When Hf1 Li4 O6 Zr1 (#5) is calculated with PBE (remark: doubtful), the hole mass (harmonic mean over directions) is 1.257 m_e.
We ran PBE on the (101) surface of Zr$_{2}$Si (dizirconium silicide) (#140) (d$_{slab}$ = 8.2 Å) (remark: doubtful: it includes the strain energy of another functional's geometry) and found that its surface energy is 2.0 J/m².
When a sheet of Ge2CO2 (I-4m2) (1 layer) is calculated with PBE+D3(BJ), the cleavage energy is 0.4 J/m².
We ran PBE on α′-Ag$_{3}$In (#221) (remark: doubtful) and found that its density of states within about 0.2 eV of the Fermi level is 0.316 states/eV per atom.